Computed values

We ran r2SCAN+rVV10 on Cu2BeGeS4 [I-42m] and found that its formation energy is -0.66 eV/atom. We ran OFR2 on sodium gallate [I-42d] and found that its formation energy is -1.91 eV/atom. We ran DFT (PBEsol) on ZrWSiGe [Pmm2] and found that its formation energy is -0.23 eV/atom. We ran vdW-DF3-opt1 on Sn4CdS5 [I4] and found that its formation energy is -0.59 eV/atom. We ran SevenNet-0 (machine-learned potential) on MnHfN2 [P3m1] and found that its formation energy is -1.02 eV/atom. When HgPb2I3Cl [Cm] is calculated with DFT (r2SCAN), the formation energy is -0.83 eV/atom. We ran hybrid DFT (HSE06) on Pb4SrSe2S3 [Immm] and found that its formation energy is -0.91 eV/atom. We ran DFT (PBEsol) on copper(I) hexafluoroantimonate [R-3] and found that its formation energy is -1.98 eV/atom. We ran vdW-DF-cx on Ga2Ni2Ba [I4/mmm] (remark: doubtful: it relaxed to a cell whose proportions differ from the given one's by over 8%) and found that its formation energy is -0.23 eV/atom. We ran DFT (PBEsol) on SrPb2S3 [P-3m1] and found that its formation energy is -1.09 eV/atom. We ran DFT (r2SCAN) on Ga3AlCaO7 [P1] and found that its formation energy is -2.56 eV/atom. When gallium monoxide [Immm] is calculated with DFT (PBEsol), the formation energy is -1.59 eV/atom.